First-principles data

Task: estimate the GGA-PBEsol result for Zr5FePt2 (Pbam, no. 55) (remark: without LO-TO splitting).
Answer: highest optical phonon frequency at Γ 281 cm⁻¹

Task: estimate the GGA-PBEsol result for Na3Ba3As2Bi (P-62m, no. 189) (remark: without LO-TO splitting).
Answer: highest optical phonon frequency at Γ 185 cm⁻¹

Task: estimate the PET-OMAD-S (machine-learned potential) result for Ta2NbWRu2 (Cmmm, no. 65) (remark: without LO-TO splitting).
Answer: highest optical phonon frequency at Γ 230 cm⁻¹

Q: What does MACE-MPA-0 (machine-learned potential) give for Y5Ag (P4/mmm) (remark: without LO-TO splitting)?
A: The highest optical phonon frequency at Γ is 126 cm⁻¹.

Task: estimate the GGA-PBEsol result for MgTiAuAg (F-43m, no. 216) (remark: without LO-TO splitting).
Answer: highest optical phonon frequency at Γ 264 cm⁻¹

Q: What does PET-MAD-S 1.6+D3(BJ) (machine-learned potential) give for Sb6S2Te7 (C2/m, no. 12) (remark: without LO-TO splitting)?
A: The highest optical phonon frequency at Γ is 229 cm⁻¹.

Q: What does GGA-PBEsol give for Ag4Al7 (C2/m, no. 12) (remark: without LO-TO splitting)?
A: The highest optical phonon frequency at Γ is 327 cm⁻¹.

Q: What does GGA-PBEsol give for Mg8AuAl2 (Immm, no. 71) (remark: without LO-TO splitting)?
A: The highest optical phonon frequency at Γ is 300 cm⁻¹.

Q: What does GGA-PBEsol give for Fe3As (P6_3/mmc, no. 194) (remark: without LO-TO splitting)?
A: The highest optical phonon frequency at Γ is 284 cm⁻¹.

Task: estimate the r²SCAN result for GdCuO2 (R-3m, no. 166) (remark: without LO-TO splitting).
Answer: highest optical phonon frequency at Γ 672 cm⁻¹

Q: What does GGA-PBEsol give for MgZr3Pt2PdAl2 (Amm2, no. 38) (remark: without LO-TO splitting)?
A: The highest optical phonon frequency at Γ is 326 cm⁻¹.

Q: What does SevenNet-l3i5 (machine-learned potential) give for Fe3N2 (Pnma) (remark: without LO-TO splitting)?
A: The highest optical phonon frequency at Γ is 564 cm⁻¹.

Q: What does PET-MAD-S 1.6 (machine-learned potential) give for MgIn2Ga2 (P4/mbm, no. 127) (remark: without LO-TO splitting)?
A: The highest optical phonon frequency at Γ is 222 cm⁻¹.

Q: What does GGA-PBEsol give for SrCa5Se6 (C2/m, no. 12) (remark: without LO-TO splitting)?
A: The highest optical phonon frequency at Γ is 243 cm⁻¹.

Task: estimate the GGA-PBEsol result for Hf2MoPtSi2 (Pmn2_1, no. 31) (remark: without LO-TO splitting).
Answer: highest optical phonon frequency at Γ 427 cm⁻¹

Task: estimate the SevenNet-0 (machine-learned potential) result for TaRuCoZn (F-43m, no. 216) (remark: without LO-TO splitting).
Answer: highest optical phonon frequency at Γ 176 cm⁻¹